Q: What does HISS give for a near-interface O vacancy with added NH, for a-La2O3 on a-SiO2 (distance from interface 1 into the amorphous La2O3: 0.5 Å) (remark: one site in one model; the passivant doesn't stay bonded at the defect; includes a wider rearrangement of the stack; involves a charge at which the stack's own anions bond to each other; an unsure charge correction; its depth differs with its charge; the same calculation in HSE06 missed its lab check)?
A: The transition level above valence band of amorphous La2O3 (+5/+3) is 1.96 eV.